Crystal & Symmetry & System & Theory & Remark & Surface energy [J m⁻²] \\
\hline
Cu$_{2}$NiSc$_{3}$ & Cmmm, no. 65 & (010) face, d$_{slab}$ = 13.4 Å & PBEsol & - & 1.4 \\
Fe$_{6}$Ga & R$\bar{3}$m, no. 166 & (10$\bar{1}$1) face, d$_{slab}$ = 10.2 Å & HSE06 & doubtful: it includes the strain energy of another functional's geometry & 2.1 \\
AuNa$_{3}$O$_{2}$ & P4$_{2}$/mnm, no. 136 & (100) face, d$_{slab}$ = 9.7 Å & SOGGA & doubtful: it includes the strain energy of another functional's geometry & 0.5 \\
RhPdAs & P4/nmm & (100) surface, 7.7 Å film & PET-OMat-S (machine-learned potential) & - & 1.1 \\